DFT results

Ta (bcc) sigma-5 (310)[001] symmetric tilt boundary containing Si, lowest-energy interstitial site, one solute atom per 1.04 nm²
functional: r2SCAN
remark: this method missed its lab check
energy of the segregated solute minus that of the solute on a substitutional site in bulk Ta: -1.17 eV

Sn(NMe2)4 adsorbed on Si(100)-(2×1), with one F on each dimer atom, not dissociated, surface concentration 0.85E14 cm-2
functional: r²SCAN+rVV10
remark: at best metastable, as a reacted form is lower in r2SCAN+rVV10
length of the shortest adsorbate-to-surface N-Si bond: 1.91 angstrom
largest-magnitude change in Sn-N bond length on adsorption (signed): 0.260 angstrom
largest-magnitude change in C-N bond length on adsorption (signed): 0.043 angstrom

clean RuAl(110) slab, surface Ru atom (bonded to 6 Al and 4 Ru, and to 3 C of the adsorbate; 0.4 Å above the adsorbate-free surface's top heavy atom) beside intact adsorbed (2,4-dimethylpentadienyl)(ethylcyclopentadienyl)ruthenium, adsorption density 1.00 nm⁻²
functional: PBEsol ΔSCF on r²SCAN+rVV10 geometries
remark: its lab check passed, but had no case like this; partly dissociated, with a bond stretched by over 18%; its calibration, in a metal, may not carry over
Ru 3d5/2 BE (vs. EF, one-point calibration to experiment): 279.40 eV

hexagonal lanthana, scandium atom occupying a lanthanum lattice site (ScLa), spin state with total moment 0 μB for defect charge 0 and 1 μB for defect charge -1
functional: r2SCAN
ΔQ in the one-dimensional configuration coordinate diagram (0/-1): 2.46 amu^½ Å
maximum atomic displacement between charge states 0 and -1: 0.11 angstrom

interstitial hydrogen near the interface between HfSiO4 and Si(001), 0.6 Å into the Si from interface 1, the upper (001) face of Si against HfSiO4, bonded to 1 O at charge +1, bonded to 2 Hf at charge -1
functional: HISS
remark: one site in one model; shallow levels aren't counted; its depth differs with its charge
stable charge state at the Si VBM: 1 e
q(EF = EC), Si: -1 e

CH3CH* → CH2CH* + H* on D0₂₃-ZrAl3(110), Al-terminated
functional: RPBE//rev-vdW-DF2
forward activation barrier from the adsorbed reactant: 1.35 eV

4H-SiC(000-1):H (1 ML H on the top C layer) after substitution of 9.2 H nm⁻² by F, removal of one surface atom as SiF4(g), surface area of 0.98 nm² per cell
functional: RPBE//r²SCAN+rVV10
remark: not checked against measurements; a rebuilt layer, which a real surface needn't reach; an upper bound; its electronic state is in doubt; on the hexagonally stacked one of this polytype's two terraces; this coverage is unstable against its neighbours, or a lower structure was missed
lowest-energy removal cost among the sites examined, any ligands taken off the surface: 7.30 eV

an N vacancy near the interface of pseudomorphic Al0.5Ga0.5N on GaN(0001), 6.0 Å into the Al0.5Ga0.5N from interface 1, the Ga face, (0001), of GaN against Al0.5Ga0.5N, at a site bonded to 2 Al + 2 Ga
functional: HSE06
remark: one site in one model; a metastable level; this method missed its lab check; includes rebonding
ET,vert(+3→+2) − EV(GaN): 1.80 eV
E_relax after vertical transition (+3 → +2): 1.02 eV
ET,vert(+2→+3) − EV(GaN): -0.17 eV
E_relax after vertical transition (+2 → +3): 0.96 eV
ΔQ = (Σ mi ΔR_i²)^½ between charge states +3 and +2: 3.6 amu^½ Å

nickel monoaluminide [Pm-3m, cubic], manganese atom occupying an aluminum lattice site (MnAl), CsCl prototype, 108 atoms in the defect-free supercell
functional: r2SCAN
Mn magnetic moment: 3.78 Bohr magnetons

ZnO, layered hexagonal, buckling suppressed by constraint, Be dopant on 25% of cation sites, in-plane cell vectors of the wurtzite phase's (0001) plane scaled by 0% biaxial strain, one special quasi-random Zn36Be12O48 cell
functional: PBEsol
remark: not checked against measurements
lattice constant a: 3.092 angstrom
unit-cell parameter c: 5.066 angstrom

gas-phase ligand exchange between Ti(CH3)Cl3 and SiH(CH3)3 to form TiHCl3 and Si(CH3)4
functional: ωB97M-V//ωB97X-D3(BJ)
Eckart κ(T) for the highest transition state at T = 100 °C: 1
Eckart κ(T) for the highest transition state at T = 200 °C: 1
Eckart κ(T) for the highest transition state at T = 300 °C: 1
Eckart κ(T) for the highest transition state at T = 400 °C: 1

adsorbed HCOO on Ru(10-15) with preadsorbed O at 8.9 atoms/nm², in-plane cell area 1.35 nm²
functional: r²SCAN+rVV10//rev-vdW-DF2
remark: the same calculation in rev-vdW-DF2 missed its lab check on clean surfaces; the search may have missed a lower arrangement of the layer
formation energy referenced to gas-phase H2O, CH4 and H2: 1.00 eV
coverage-induced change in adsorption energy from the clean surface (positive if weaker): 0.91 eV

α-quartz germania, silicon atom occupying a germanium lattice site neighboring an yttrium atom occupying a germanium lattice site (SiGe–YGe), charge 0, spin 1/2, about C1 symmetry, nucleus: Ge with 4 O at 1.73 to 1.80 Å, 1.8 Å from the atom with the most spin
functional: DD-PBE0 on HSE06 geometries
remark: a lower, rearranged state exists
⁷³Ge NQCC (eQV_zz/h): -20.1 MHz
atomic spin population (Voronoi partitioning): -0.008 electrons

inward diffusion of F at the Si-terminated ZrSi2(021) surface, axes c < a < b, the most weakly bound atom of an adsorbed layer of 9.8 F atoms/nm² (6 per cell), with the others left on the surface, from its most stable site up to 2.58 Å deep to that 2.58 to 5.16 Å deep
functional: r²SCAN+rVV10 on rescaled rev-vdW-DF2 geometries
remark: not checked against measurements; metastable, as a structure with a displaced host atom lies lower; the saddle leads to a state with another adatom moved
overall classical barrier height (ZPE excluded): 0.81 eV

tetragonal (P42/nmc) Hf0.5Zr0.5O2 with Y on 6.25% of the cation sites and P on 6.25% of the cation sites, stress-free, one quasi-random Hf14Zr14Y2P2O64 cell
functional: PBEsol
remark: not checked against measurements; the tetragonal cell is distorted, and is tetragonal only on average
short lattice constant of the pseudocubic cell: 5.071 angstrom
intermediate axis length of the pseudocubic unit cell: 5.102 angstrom
length of the longest pseudocubic cell edge: 5.178 angstrom

a single Ge adatom on monolayer WSe2
functional: r²SCAN+rVV10
nearest-neighbor Se distance at the lowest-energy site: 2.47 angstrom
zad − z_top(clean) at the lowest-energy site: 2.43 angstrom
net Bader charge at the lowest-energy adsorption site: 0.13 e
size of the adatom's Hirshfeld spin moment at its lowest-energy binding site: 1.43 Bohr magnetons

SiH4 on Ru/Si-terminated CsCl-type RuSi(110) precovered with 14.4 Si atoms per square nanometre, in-plane cell area 0.97 nm²
functional: RPBE//rev-vdW-DF2
remark: the same calculation in rev-vdW-DF2 missed its lab check on clean surfaces
adsorption energy (negative values indicate binding): 0.10 eV

clean germanium (001) surface with a 2×1 reconstruction, reaction AsH2C(CH3)3(g) → AsHC(CH3)3* + H* (dissociative adsorption; AsHC(CH3)3 goes to the Ge atom and H to the Sn atom) at the two atoms of one dimer (bare Ge and bare Sn), A = 2.56 nm² per surface cell
functional: transition-state theory on rev-vdW-DF2//r²SCAN+rVV10
remark: r2SCAN+rVV10 missed its lab check on barriers
log10 of the rate constant in s⁻¹ from the adsorbed state at 300 °C: 5.4
log10 of the rate constant in s⁻¹ from the adsorbed state at 400 °C: 6.5
log10 of the rate constant in s⁻¹ from the adsorbed state at 500 °C: 7.3

[Fe(CN)2(H2O)4]⁺(aq), octahedral, doublet, ligand bound by 2 C; ligand, in any protonation state: cyanide
functional: ωB97M-V/SMD//B3LYP-D4 with 12 explicit outer waters
intrinsic atomic orbital charge summed over the explicit outer waters: 0.61 e

α-AlF3(01-12) with one extra AlF3 formula unit, ligand transfer F* + AlCl(CH3)2 → CH3* + AlFCl(CH3), which hands CH3 to the added Al atom (originally bonded to 5 F; already with 1 CH3 in place of as many F), surface area of 1.92 nm² per cell
functional: r²SCAN+rVV10
remark: the saddle covers only part of the step
Bader charge on the reacting F atom in the transition state: -0.92 e
Bader charge on the reacting C atom in the transition state: -0.74 e

bixbyite indium(III) oxide [Ia-3, cubic], molybdenum atom occupying an indium lattice site (MoIn), charge +2, spin 1/2, on the In site with 6 O at a mean 2.19 Å, about C2 symmetry, nucleus: In with 6 O at 2.17 to 2.22 Å, 5.12 Å from the atom with the most spin
functional: r²SCAN on HSE06 geometries
CQ(¹¹⁵In): -79.1 MHz
atomic spin population (Voronoi partitioning): 0.001 electrons

carbon [Fd-3m, cubic], substitutional platinum impurity (PtC), charge +1, spin 1/2, about C3v symmetry, nucleus: C with 3 C at 1.49 to 1.52 Å and 1 Pt at 1.86 Å, 3.12 Å from the atom with the most spin, mean of 3 alike
functional: DD-PBE0 on HSE06 geometries
isotropic ¹³C hyperfine coupling constant: 1.96 MHz
¹³C anisotropic hyperfine parameter b (A∥ = a + 2b): 4.22 MHz
atomic spin population (Voronoi partitioning): 0.038 electrons

bare β-Ga2O3(010), Si atom (in Cl4Si2; bonded to 2 Cl and Si, and to O of the surface; Si-Cl 2.04 Å, Si-Si 2.36 Å, Si-surface O 1.60 Å) of reacted Si2Cl6 (split into Cl4Si2 (on O) and 2 × Cl (on Ga)), coverage 0.73 per nm²
functional: r²SCAN ΔSCF on r²SCAN+rVV10 geometries
remark: not checked against measurements; the surface is metastable, as it has a lower form; other products may be lower
Si 2p3/2 core-level shift with respect to Si bound to 3 Cl and another Si in gaseous Si2Cl6: -1.71 eV
initial-state contribution to the Si 2p3/2 core-level shift relative to Si bonded to 3 Cl and Si in gas-phase Si2Cl6: -0.93 eV
final-state contribution to the Si 2p3/2 core-level shift relative to Si bonded to 3 Cl and Si in gas-phase Si2Cl6: -0.78 eV

As dangling bond (backed by two Ga) with added SH near the interface of Al2O3 on As-terminated GaAs(001), 0.7 Å into the GaAs from its upper (001) interface with Al2O3, arsenic-terminated (interface 1)
functional: r2SCAN
remark: one site in one model; one charge is only metastable; a lower structure may be missing; the passivant also bonds to other atoms; the same calculation in HSE06 missed its lab check
E(+2/+1) − EV, with EV of GaAs: -0.31 eV

bare TiN(100), C atom (in CH3In; bonded to 3 H and In) of the adsorbed product of the step InMe2* → InMe* + Me* (earlier: InMe3 dissociates at its bond to Me), coverage 0.86 per nm²
functional: PBEsol ΔSCF on r²SCAN+rVV10 geometries
remark: not checked against measurements; the program warned about the relaxation's electronic state; the product may have lower forms
ΔBE(C 1s) vs. C bonded to 3 H and In in InMe3(g) (adsorbate-free surface work function added): -2.62 eV

titanium aluminide [P4/mmm, tetragonal], interstitial argon diffusion
functional: r²SCAN+rVV10 on rescaled r²SCAN geometries
remark: not checked against measurements; run without spin, though r2SCAN would give the crystal moments; reaching this path from the most stable site may cost more
migration barrier for 3D diffusion without ZPE correction: 1.33 eV
activation energy for three-dimensional migration including r2SCAN zero-point energy: 1.31 eV

the reaction Hf(N(CH3)2)(Cp)* → Hf(N(CH3)2)* + (Cp)* on Si-terminated HfSi(210) (axes b < c < a)
functional: RPBE//rev-vdW-DF2
remark: this method puts whole depositions too far uphill
surface reaction energy ΔE, each adsorbate in its own cell: 1.54 eV

Si2Cl6 adsorbed on Ni/Si-terminated NiSi(111) precovered with 1.9 dmap per nm², 1.54 nm² cell, dmap: 1-dimethylamino-2-propoxide
functional: rev-vdW-DF2
remark: the layer has a lower arrangement that the search missed
longest chlorine-silicon bond length in the adsorbate: 2.06 angstrom
adsorbate Si–Si bond length: 2.35 angstrom

unsupported w-AlN(0001) film (P6_3mc, 6 cation layers), 2×2 cell, with 1 × (Cl⁻ added on the positive face and H⁺ added on the negative face) per 33 Å² cell, faces named by its polarization as cut
functional: r²SCAN+rVV10
remark: not checked against measurements; the film left that phase as it relaxed, and what it became depends on the search
mean Cl bond length, 1-cation site, positive polar surface: 2.12 angstrom
mean q_Bader of Cl (1 cation neighbors) at the P⁺ face: -0.83 e
average bond length d_avg of N coordinated to 3 metal atoms at the surface with positive polarization charge: 1.79 angstrom
mean Bader charge qB of μ_3-N at the surface on the positive side of the polarization: -2.34 e
average bond length d_avg of N coordinated to 4 metal atoms at the surface with positive polarization charge: 1.88 angstrom
mean Bader charge qB of μ_4-N at the surface on the positive side of the polarization: -2.41 e

α-cristobalite SiO2(101) with 4.9 single Si-OH groups per nm², reaction O-Ni(acac)* + H2S → O-Ni(SH)* + Hacac (co-reactant's ligand exchange; following O-H* + Ni(acac)2 → O-Ni(acac)* + Hacac; the grafted Ni is bonded to one O and one OH of the surface), A = 1.63 nm² per surface cell
functional: transition-state theory on HSE06-D3(BJ)//r²SCAN+rVV10
remark: r2SCAN+rVV10 missed its lab check on barriers; the products lie above the transition state
log10 of the rate constant in s⁻¹ from the adsorbed state at 300 °C: 9.7
log10 of the rate constant in s⁻¹ from the adsorbed state at 400 °C: 10.1

a-GaZnO (Ga:Zn = 1:5), O atom (bonded to 2 Ga and 1 Zn; 3.42 Å from the defect) at interstitial H (charge -1; as a hydroxyl; nearest metals Zn at 2.3 Å, Zn at 2.4 Å, Zn at 2.5 Å, Ga at 2.5 Å and Zn at 2.7 Å)
functional: r2SCAN
remark: such values missed their lab check; a learned potential made the glass; metals trap two of the electrons, and in HSE06 such forms are almost never as stable as charge +1; includes a lasting rearrangement of the glass
¹⁷O quadrupole coupling constant (C_Q): 5.76 MHz
asymmetry ηQ of the quadrupole coupling tensor: 0.13

aqueous species Ce(C2O4)2(OH)(H2O)2²⁻, distorted capped trigonal prismatic, doublet, ligand bound by 4 carboxyl O; ligand, in any protonation state: oxalate
functional: ωB97M-V/SMD//B3LYP-D4 with no outer waters
minimum Wiberg bond order between Ce and a carboxyl O of the ligand: 0.39
largest Wiberg index of the Ce–O bonds to carboxyl donor atoms: 0.41
Wiberg bond order of the Ce–hydroxide bond: 0.66
lowest Ce–OH2 Wiberg bond index: 0.15
maximum Ce–OH₂ Wiberg bond index: 0.25